Task: estimate the DFT (r2SCAN) result for a free-standing (100) slab, 0.73 nm thick, of OsSi (space group Pm$\bar{3}$m) (5 atomic layers, symmetric Si termination) (remark: magnetic here, unlike the bulk, perhaps spuriously).
Answer: relaxed interlayer spacing (layers 1 and 2 from the top) 1.440 Å, relaxed interlayer spacing (layers 2 and 3 from the top) 1.486 Å and relaxed interlayer spacing (layers 3 and 4 from the top) 1.486 Å

Task: estimate the hybrid DFT (HSE06) result for a complex of an O self-interstitial and Y-site Ge in bixbyite Y$_{2}$O$_{3}$ (charge +2, spin 1/2, on the Y site with 6 O at a mean 2.28 Å, about C1 symmetry, nucleus: O with 4 Y at 2.23 to 2.34 Å, 2.73 Å from the atom with the most spin).
Answer: isotropic ¹⁷O hyperfine coupling a -10.9 MHz, axial ¹⁷O hyperfine coupling b (A∥ = a + 2b) -10.6 MHz, quadrupole coupling eQVzz/h of ¹⁷O 0.81 MHz, field-gradient asymmetry η 0.42, net spin on the atom (in its Voronoi cell) 0.059 electrons and net s spin on the atom (in its PAW sphere) 0.002 electrons

Q: What does r2SCAN ΔSCF on r2SCAN+rVV10 geometries give for a Cl atom (bonded to Ta, and to Zr of the surface; one of 2 alike) of intact adsorbed TaCl5 on bare monoclinic ZrO2(-111) (coverage 0.75 per nm²) (remark: not checked against measurements)?
A: The core-level Cl 2p3/2 binding-energy shift (relative to Cl bonded to Ta in gaseous TaCl5, a mean over 5 such atoms) is -2.11 eV, the initial-state part of the Cl 2p3/2 shift (relative to Cl bonded to Ta in gaseous TaCl5, a mean over 5 such atoms) is -0.99 eV and the final-state (screening) part of the Cl 2p3/2 shift (relative to Cl bonded to Ta in gaseous TaCl5, a mean over 5 such atoms) is -1.12 eV.

Task: estimate the hybrid DFT (HSE06) result for a complex of C-site Cl and Si-site B in 4H-SiC (4H polytype, charge +1, spin 1/2, on the hexagonal site of C and the quasi-cubic site of Si, about C1 symmetry, nucleus: Cl with 3 Si at 2.20 to 2.48 Å and 1 B at 2.36 Å, part of the defect, 2.48 Å from the atom with the most spin).
Answer: net spin on the atom (in its Voronoi cell) 0.020 electrons, net s spin on the atom (in its PAW sphere) 0.006 electrons, net p spin on the atom (in its PAW sphere) 0.005 electrons and net d spin on the atom (in its PAW sphere) 0.002 electrons

Q: What does DD-PBE0 on HSE06 geometries give for a complex of an Al vacancy and Al-site Ga in alpha-Al$_{2}$O$_{3}$ (space group R$\bar{3}$c) (charge 0, spin 3/2, about C1 symmetry, nucleus: Ga with 6 O at 1.87 to 2.06 Å, part of the defect, 2.03 Å from the atom with the most spin) (remark: a state with opposed spins is lower; the ground state is unsure)?
A: The quadrupole coupling eQVzz/h of ⁶⁹Ga is 14.1 MHz and the net spin on the atom (in its Voronoi cell) is -0.007 electrons.

Q: What does DFT (PBEsol) give for the band of the antisymmetric deformation of CH3 bonded to Si (6 modes per cell) at the reacting site before the step O-SiMe3* + BCl3 → O-BCl2* + SiMe3Cl (earlier: SiMe3(NMe2) binds at O-H and loses NMe2 as HNMe2) on hydroxylated α-cristobalite SiO$_{2}$(101) (single silanols, 4.9 OH/nm²) (1.6 nm² supercell) (remark: not checked against measurements)?
A: The infrared intensity (per cell, field normal to the surface) is 12 km/mol.

Q: What does DFT (r2SCAN) give for vacancy-mediated migration of Ir in CoSi$_{2}$ (space group Fm$\bar{3}$m) (Ir substituting for Si together with an Si vacancy as the initial state, whose lowest-energy solute-vacancy complex places Ir on an Co site) (remark: not checked against measurements; the host rearranges differently round the pair and the lone vacancy)?
A: The solute-vacancy binding energy (positive if they attract) is 0.52 eV.

Q: What does DFT (r2SCAN) give for an O atom (bonded to 2 In and 2 Zn; 2.69 Å from the defect) at an O vacancy holding one H (charge +1; as H on metal; the missing O was bonded to 3 In and 1 Zn; nearest metals In at 2.2 Å, In at 2.5 Å, Zn at 2.5 Å, In at 2.5 Å and In at 3.0 Å) in amorphous In-Ga-Zn-O (In:Ga:Zn = 1:3:6) (remark: such values missed their lab check; a learned potential made the glass)?
A: The quadrupole coupling C_Q of ¹⁷O is -1.69 MHz and the field-gradient asymmetry η is 0.38.

Task: estimate the RPBE result for Sb grain-boundary diffusion in the (11$\bar{2}$2)[1$\bar{1}$00] symmetric tilt GB of HCP Ru (remark: the same calculation in r2SCAN missed its lab check).
Answer: migration barrier of the pair of substitutional Sb and a vacancy on Ru sites (along [1-100]) 2.03 eV and migration barrier of the pair of substitutional Sb and a vacancy on Ru sites (along [11-2-3]) 1.69 eV

Q: What does DFT (r2SCAN) give for Al at the Ru(0001)/TiN(001) coincidence interface (one solute atom per 1.01 nm², with TiN strained 3.1% and -0.2% to fit a 16:11 surface-cell match at 4.3° rotation) (remark: not checked against measurements; an idealized interface, with no sites tried inside the TiN)?
A: The free-surface segregation energy from a substitutional site in bulk Ru (negative if bound) (solute on the TiN fracture surface) is 1.66 eV.

Task: estimate the DFT (r2SCAN) result for K migration by the vacancy mechanism in Al3Sc (space group Pm-3m) (on Al's site, paired with a vacancy of Al) (remark: not checked against measurements; activation energies built on it missed their lab check).
Answer: migration barrier (in all three dimensions) 1.92 eV and top of the highest hop in which the guest moves (above the lowest guest-vacancy pair) 1.92 eV

Q: What does r2SCAN+rVV10 give for the reaction SnCl2(g) → SnCl2* (addition to dangling bonds; the Sn atom bridges the two sites) at neighbouring atoms of two dimers in one row (bare Ge and bare Ge) on clean germanium (001) surface with a 2×1 reconstruction (surface cell area 2.56 nm²) (remark: the saddle may be that of another motion)?
A: The Sn-Ge distance at the transition state (a bond that the reaction forms, shorter of two) is 2.68 Å, the Sn-Ge distance at the transition state (a bond that the reaction forms, longer of two) is 3.11 Å and the lower bound on the transition state's imaginary frequency is 28 cm-1.

Task: estimate the hybrid DFT (HSE06) result for Al-site Cr in ordered Ga$_{0.75}$Al$_{0.25}$P (space group P$\bar{4}$3m) (chemically ordered alloy) (remark: this method missed its lab check on levels).
Answer: emission width at 300 K (electron capture at charge 0) 0.26 eV

Task: estimate the r2SCAN+rVV10//rev-vdW-DF2 result for O abstraction from HCOOH* to give CHOH* and O* on Mo(321) bearing 1.2 PhEt per nm² (1.67 nm² cell, PhEt: ethylbenzene) (remark: the same calculation in rev-vdW-DF2 missed its lab check on clean surfaces' barriers; the clean surface's cell may differ in width).
Answer: energy of the transition state less that on the clean surface, both relative to the gas 0.00 eV

Task: estimate the rev-vdW-DF2 result for an ordered monolayer of the carboxylic acid C8H8O2 (R-COOH → RCOO* + ½ H2, R = benzyl) on bare Al(111) (4.84 molecules per nm², 2 per cell).
Answer: mean number of bonds to the surface 2 per molecule and mean bond length from the molecule's O to the surface's Al 1.94 Å

Q: What does r2SCAN+rVV10 give for the reaction Si-O + NH3 → Si-NH2 + H-O of one molecule with one Si-O bond in amorphous CaMgSi2O6 (at one 1.62 Å bond picked for a low transition state, with the attacked Si bonded to 4 O, and the leaving O to 1 Si, 2 Mg and 1 Ca at angles of 77°, 96° and 147° to the bond, with the molecule beside it, before it reacts) (remark: a learned potential made the glass; other bonds change too)?
A: The Bader charge of the attacked Si is 3.19 e, the Bader charge of the leaving O is -1.62 e, the Bader charge of the molecule's N is -1.38 e and the Bader charge of the transferred H is 0.52 e.

Q: What does r2SCAN on r2SCAN+rVV10 geometries give for a surface Si atom (bonded to H and 3 Si; 1.1 Å below the adsorbate-free surface's top heavy atom) beside reacted EtSH (split into C2H5S (on Si) and H (on Si)) on Si(111)-2×2 with adatoms plus rest atoms, clean (θ = 0.65 nm⁻²) (remark: the real surface's full reconstruction is left out; other products may be lower)?
A: The Bader charge of Si (ground state) is 0.71 e and the Bader charge of Si (with the core hole, counting its charge) is -0.81 e.

Q: What does DFT (r2SCAN) give for a complex of added F and an N dangling bond (two Si nearest neighbors) in the vicinity of the Si$_{3}$N$_{4}$/Si(001) interface (within non-crystalline Si$_{3}$N$_{4}$, 0.4 Å from interface no. 1) (remark: one site in one model; the defect moves or rebonds away from this site; the site was built around H, so may be tight; a lower structure may be missing; its depth differs with its charge; not checked against measurements)?
A: The passivation reaction energy (negative if exothermic) exchanging atoms with F2 molecules (Fermi level at mid-gap of Si) is 0.16 eV and the passivation reaction energy (negative if exothermic) from HF, releasing 1/2 H2 (Fermi level at mid-gap of Si) is 2.98 eV.

Task: estimate the r2SCAN-D4/SMD//B3LYP-D4 result for the cleavage of the Ga–Sb bond by aqueous OH⁻ in the GaCl$_{2}$(H$_{2}$O)-SbH$_{2}$ cluster model of GaSb (hydrolytic pathway, 1 M etchant, 3 added explicit waters) (remark: this method missed its lab check; includes the metal's uptake of water; the metal may hold too few waters).
Answer: Gibbs energy of the reactant complex relative to the separated reactants (25 °C) -62.2 kJ/mol, Gibbs energy of the first transition state relative to the separated reactants (Ga-O forms and Ga-Sb breaks, 25 °C) 31.9 kJ/mol, Gibbs energy of the intermediate relative to the separated reactants (with the bond broken and no new group other than water on the metal, 25 °C) 11.6 kJ/mol, Gibbs energy of the second transition state relative to the separated reactants (H transfer, 25 °C) 10.8 kJ/mol and Gibbs energy of the product complex relative to the separated reactants (25 °C) -49.1 kJ/mol

Task: estimate the DD-PBE0 on HSE06 geometries result for Ga on Ge's site next to Si on Ge's site in rutile GeO2 (space group P42/mnm) (charge 0, spin 1/2, about Cs symmetry, nucleus: Si with 6 O at 1.74 to 1.84 Å, part of the defect, 1.84 Å from the atom with the most spin).
Answer: net spin on the atom (in its Voronoi cell) -0.011 electrons

Task: estimate the PBEsol + non-self-consistent spin-orbit coupling on rescaled r2SCAN geometries result for a free-standing (100) slab, 1.42 nm thick, of AlMo$_{3}$ (space group Pm$\bar{3}$n) (11-layer slab, Al/Mo-terminated on both sides, transport along the lower-conductivity in-plane <100> direction at 300 K) (remark: not checked against measurements).
Answer: ballistic conductance per width 9.49 G₀/nm, ballistic conductance per cross-sectional area 0.520 ×10¹⁵ S/m², ratio to the bulk's ballistic conductance per area 0.939 and ratio to the bulk's conductivity (at the same constant relaxation time) 0.699

Task: estimate the r2SCAN+rVV10 result for monoclinic (P21/c) HfO2 with La on 6.25% of the cation sites and W on 3.12% of the cation sites (stress-free, one quasi-random Hf29La2WO64 cell) (remark: not checked against measurements).
Answer: mean optical permittivity 4.66

Q: What does RPBE//rev-vdW-DF2 give for the reaction Al(C2H5)2(hfac)* → Al(C2H5)(hfac)* + C2H5* on Al/Cu-terminated θ-CuAl2(101) (hfac: hexafluoroacetylacetonate) (remark: an earlier saddle may be higher; further bonds break past the saddle; the reactant is unbound in this method, so this means little)?
A: The activation barrier from the adsorbed reactant is 0.23 eV.

Q: What does r2SCAN with semicore states give for an In atom (bonded to 6 O at 2.10 to 2.33 Å) in amorphous In-Ga-Zn oxide (In:Ga:Zn = 2:1:2) (defect-free, quenched sample 6) (remark: such values missed their lab check, which had only other elements; a learned potential made the glass)?
A: The quadrupole coupling C_Q of ¹¹⁵In is 232 MHz.